diamond cubic silicon (space group Fd-3m), carbon-carbon pair (C_i–C_i), charge -1, spin 1/2, about Cs symmetry, nucleus: Si with 4 Si at 2.32 to 2.36 Å, 3.14 Å from the atom with the most spin, mean of 2 alike by DD-PBE0 on HSE06 geometries (remark: the isotropic part lacks core polarization) => isotropic hyperfine interaction with the ²⁹Si nucleus -32.5 MHz, anisotropic ²⁹Si hyperfine constant b (A∥ = a + 2b) -4.25 MHz
4H-silicon carbide (space group P6_3mc), indium-on-silicon substitution, 4H polytype, charge 0, spin 1/2, on the hexagonal site of Si, about C1 symmetry, nucleus: Si with 4 C at 1.86 to 1.90 Å, 1.86 Å from the atom with the most spin by HSE06 (remark: the isotropic part lacks core polarization) => isotropic hyperfine interaction with the ²⁹Si nucleus 28.0 MHz, anisotropic ²⁹Si hyperfine constant b (A∥ = a + 2b) -2.57 MHz
β-Si3N4 (space group P63/m), C on Si's site next to interstitial H, charge 0, spin 1/2, about Cs symmetry, nucleus: Si with 4 N at 1.73 Å, 4.87 Å from the atom with the most spin, mean of 2 alike by PBEsol on HSE06 geometries (remark: this charge is never the stable one; the isotropic part lacks core polarization) => isotropic hyperfine interaction with the ²⁹Si nucleus -4.40 MHz, anisotropic ²⁹Si hyperfine constant b (A∥ = a + 2b) -0.31 MHz
monoclinic HfO2 (space group P21/c), N on O's site next to Si on Hf's site, charge 0, spin 1/2, on the O site with 4 Hf at a mean 2.20 Å, about C1 symmetry, nucleus: Si with 3 O at 1.65 to 1.71 Å and 1 N at 1.77 Å, part of the defect, 1.77 Å from the atom with the most spin by HSE06 (remark: this charge is never the stable one; the isotropic part lacks core polarization) => isotropic hyperfine interaction with the ²⁹Si nucleus 40.0 MHz, anisotropic ²⁹Si hyperfine constant b (A∥ = a + 2b) 0.94 MHz
Si2N2O (space group Cmc21), vacancy of N, charge -2, spin 1/2, about C1 symmetry, nucleus: Si with 1 O at 1.69 Å, 2 N at 1.77 to 1.80 Å and 1 Si at 2.37 Å, 2.37 Å from the atom with the most spin by HSE06 (remark: the isotropic part lacks core polarization) => isotropic hyperfine interaction with the ²⁹Si nucleus -72.0 MHz, anisotropic ²⁹Si hyperfine constant b (A∥ = a + 2b) -13.4 MHz
α-quartz SiO2 (space group P3221), Hf on Si's site next to a vacancy of O, charge +1, spin 1/2, about C1 symmetry, nucleus: Si with 3 O at 1.58 to 1.59 Å, with the most spin by DD-PBE0 on HSE06 geometries (remark: this charge is never the stable one; the isotropic part lacks core polarization) => isotropic hyperfine interaction with the ²⁹Si nucleus -344 MHz, anisotropic ²⁹Si hyperfine constant b (A∥ = a + 2b) -31.6 MHz
zincblende Si0.5Ge0.5 (space group F-43m), vacancy-vacancy pair (V_Si–V_Ge), an ordered alloy, charge -2, spin 1, about Cs symmetry, nucleus: Si with 4 Ge at 2.40 to 2.42 Å, 2.42 Å from the atom with the most spin, mean of 2 alike by r2SCAN on HSE06 geometries (remark: the isotropic part lacks core polarization) => isotropic hyperfine interaction with the ²⁹Si nucleus -11.6 MHz, anisotropic ²⁹Si hyperfine constant b (A∥ = a + 2b) -2.42 MHz